DFT results

Task: estimate the r²SCAN result for Mg at the Ag position (MgAg) in silver dicyanamide (Pnma) (site fraction 1/8).
Answer: total spin moment ms of the cell 1 Bohr magnetons and largest atomic spin magnetic moment 0.063 Bohr magnetons

Q: What does HSE06 give for Te at the As position (TeAs) (next to 1 Al and 3 Ga) in Ga₂Al₄N₃As₃ (P3m1) (site fraction 1/9)?
A: The DOS within ~0.4 eV of EF is 0.090 states/eV per atom.

Q: What does SOGGA give for Sc2Pd12BiSb (I4/mmm)?
A: The formation energy per atom is -0.6 eV/atom.

Q: What does GGA-PBEsol give for Te at the As position (TeAs) in Zn₂Si₂P₃As (C2) (site fraction 1/4)?
A: The calculated maximum gap around the Fermi energy is 0.835 eV and the calculated ε(lowest unoccupied) − ε(highest occupied) is 0.000 eV.

Task: estimate the GGA-PBEsol result for Br at the I position (BrI) (site 2 of 2) in Rb₂InBiI₆ (R3) (site fraction 1/24).
Answer: substitution energy -0.3 eV

Q: What does GW (G0W0 from PBE) give for a neutral Se vacancy (next to 1 Cd and 3 Mg) in Mg2Cd2Se3Te (Cm) (32-atom cell)?
A: The calculated maximum gap around the Fermi energy is 2.502 eV and the calculated ε(lowest unoccupied) − ε(highest occupied) is 2.502 eV.

Q: What does SOGGA give for Ta4Pt (P-1)?
A: The DOS within ~0.4 eV of EF is 0.756 states/eV per atom.

Task: estimate the OFR2 result for Tl₂ReBr₆ (C2/m) (remark: not the ground state).
Answer: largest atomic spin magnetic moment 2.336 Bohr magnetons

Q: What does r²SCAN give for the (110) surface plane of Nb₃Ru₄Al (P4/mmm) (10.8 Å thick film)?
A: The mean NN distance is 2.606 Å, the vertical distance between the film's topmost and bottommost nuclei is 9.137 Å and the smallest interatomic separation is 2.463 Å.

Q: What does HSE06 give for the (001) surface plane of Ti₂TaNb₃ (P1̄) (13.8 Å thick film)?
A: The DOS within ~0.2 eV of EF is 1.089 states/eV per atom.

Task: estimate the HSE12s result for the (112̄0) surface plane of Cd₃Zn₂S₂Te₃ (R3m) (4.3 Å thick film) (remark: doubtful: it includes the strain energy of another functional's geometry).
Answer: surface energy 0.2 J m⁻²

Q: What does GGA-PBEsol give for the (001) surface plane of MnAu₂Ag₆ (C2/m) (6.0 Å thick film)?
A: The net spin moment is 0.5 μ_B/atom.

Q: What does r²SCAN give for the (001) surface plane of MgHf₂O₅ (Cmcm) (15.5 Å thick film)?
A: The conduction band minimum below the vacuum level is 1.4 eV.

Task: estimate the HSE06 result for the neutral H interstitial (Hᵢ) in NaBaGaF₆ (P312) (periodic cell with 27 atoms).
Answer: maximum host-atom displacement 0.060 Å

Task: estimate the GGA-PBEsol result for Cu9Zn2Ge (P4/mmm).
Answer: DOS within ~0.4 eV of EF 0.294 states/eV per atom

Q: What does r²SCAN give for Ta at the Ga position (TaGa) in B2 CoGa (Pm3̄m) (site fraction 1/16) (remark: doubtful: the cells may be in different spin or electronic states, so their differences needn't come from the stated change)?
A: The substitution energy is -0.9 eV.